The iridium interstitial (Irᵢ) in beta-trisilicon tetranitride (spin magnetic moments of 1 and 0 μB in charge states -2 and -3, respectively, metastable in charge state -2) was studied in HISS (remark: one charge is never the lowest (negative U); this method missed its lab check), where its (3-/2-) charge transition level above the VBM equals 4.52 eV and its (3-/2-) charge transition level below the CBM equals 2.11 eV.
Within r²SCAN+rVV10//rev-vdW-DF2, the reaction Ni(tmeda)Cl2* + SiI3* → Ni(tmeda)Cl* + SiClI3* on Ni/Si-terminated NiSi(111) (tmeda: tetramethylethylenediamine) (remark: the same calculation in rev-vdW-DF2 missed its lab check; the path may rise further; only an estimate, as no saddle converged) is found to have an activation barrier with respect to the separately adsorbed reactants of 0.72 eV.